N replacing O, plus added H, near the interface of an amorphous Al2O3 layer on amorphous InGaZn4O7, 6.4 Å into the amorphous InGaZn4O7 from interface 1; HSE (remark: one site in one model; a nearby site is lower; a lower state of another sort isn't counted; includes a wider rearrangement of the stack; not checked against measurements); binding energy (positive if bound) relative to interstitial H 6.9 Å into the amorphous InGaZn4O7 (Fermi level at mid-gap of amorphous InGaZn4O7): -0.52 eV